DFT results

Crystal & System & Theory & Result \\
\hline
Nb2AgF12 & O substituting for F (site 3 of 6) in a sheet, 1 in 24 & r²SCAN & a 5.116 angstrom; lattice constant b 5.456 angstrom; geometric thickness (center to center of the outermost atoms) 7.722 angstrom; average distance from the dopant site to its 2 nearest neighbors 1.935 angstrom; areal strain based on area per atom 0.022 % \\
AlTa4C3 MAX phase & Ge_{C} center (site 1 of 2), 16.7% Ge doping & r²SCAN & a 3.127 angstrom; c-axis length 25.65 angstrom; average distance from the dopant site to its 6 nearest neighbors 2.809 angstrom; ΔV_atom/V_atom 6.242 % \\